Task: estimate the rev-vdW-DF2 result for RuO4* → RuO3* + O* on a RuSi(110) slab (CsCl type, Ru/Si-terminated) with a preadsorbed O coverage of 12.3 nm⁻² (A = 0.97 nm²) (remark: the layer has a lower arrangement that the search missed; the barrier may be too high, as the path starts above the reactants' lowest state; the surface itself rearranges; the layer rearranges into a higher form than its reference, and a lower one may exist; the search may have missed a lower arrangement of the layer; may include a further rebuilding of the surface; an earlier saddle may be higher).
Answer: TS Ru···O distance (bond cleavage) 2.83 Å, magnitude of the imaginary frequency at the transition state in the rigid-slab approximation 101 1/cm, net atomic Bader charges summed over the adsorbate in the transition state -4.00 e and ΔE_ZPE‡ for the forward reaction -0.02 eV